Computed values

formula; case; method; remark; reaction energy (final less initial state) [eV]
regular O atom near the a-HfO2/a-InGa3Zn2O8 interface; 2.0 Å into the amorphous HfO2 from interface 1, total charge +1, reaction: O-H → H on another O, sought towards the channel's middle; HISS; "one path at one site in one model; the reactants have a lower arrangement; the products have a lower arrangement; not checked against measurements"; -0.56
a regular Ga-O bond near the interface of amorphous HfO2 on amorphous InGaZnO4; 1.4 Å into the amorphous InGaZnO4 from interface 1, total charge 0, reaction: among the atoms of Ga-O + HF, a step that breaks Ga-O, In-O, In-O, In-O, In-F, In-O, In-O, Zn-O, Zn-O, O-Hf, O-Hf and Hf-O and forms Ga-F, Ga-O, Ga-O, Ga-O, In-O, In-O, In-O, In-O, Zn-O, O-Hf, Hf-O, Hf-O and Hf-H; RPBE; "one path at one site in one model; may include a change elsewhere in the stack; not checked against measurements"; 1.07
Si dangling bond, Si_3 backbonds, near the SiO2/Si0.75Ge0.25(001) interface with Si0.75Ge0.25 pseudomorphic to Si; 0.8 Å into the Si0.75Ge0.25 from interface 2, total charge 0, reaction: Si-H → bare Si + H in a nearby bond; HISS; "one path at one site in one model; the products have a lower arrangement; the same calculation in HSE06 missed its lab check"; 2.10
As dangling-bond defect (two As–Ga back bonds, one As–Al) in the interfacial region of Al2O3 on As-terminated GaAs(001); 1.0 Å into the GaAs from interface 2, the lower As-terminated (001) face of GaAs against Al2O3, total charge +1, reaction: As-H + H on an anion → bare As + H2; r2SCAN; "one path at one site in one model; the bonds that change differ from those named; an end point may not be fully relaxed; the path dips below its start; the reactants have a lower arrangement; not checked against measurements"; -1.72
N DB with three Ga back bonds near the Si3N4/(1-100) GaN interface; 1.0 Å into the GaN from interface 2, total charge 0, reaction: N• + H2 → N-H + H; r2SCAN+rVV10; "one path at one site in one model; the start was held apart, and is no minimum; not checked against measurements"; -1.02
a regular In-O bond near the interface of amorphous SiO2 on amorphous InGaZnO4 (model 2); 0.4 Å into the amorphous SiO2 from interface 1, total charge 0, reaction: among the atoms of In-O + HCl, a step that breaks In-O, In-O and In-O and forms In-O, In-O, In-Cl and Zn-O; HISS; "one path at one site in one model; an end point may not be fully relaxed; may include a change elsewhere in the stack; the path dips below its end; not checked against measurements"; 0.14
ordinary near-interface As–As bond in Al2O3/In0.5Ga0.5As(001) (As-terminated substrate); 1.2 Å into the In0.5Ga0.5As from interface 1, the upper As-terminated (001) face of In0.5Ga0.5As against Al2O3, total charge 0, reaction: among the atoms of As-As + H2, a step that breaks As-As and H-H and forms As-H and As-H; r2SCAN; "one path at one site in one model; not checked against measurements"; 0.33
Si dangling bond back-bonded to three Si atoms near the HfO2/Si(001) interface; 0.7 Å into the Si from interface 2, the lower (001) face of Si against HfO2, total charge 0, reaction: Si• + NH3 → Si-NH2 + H; r2SCAN; "one path at one site in one model; the released atom ends up bonded, not free; not checked against measurements"; -0.09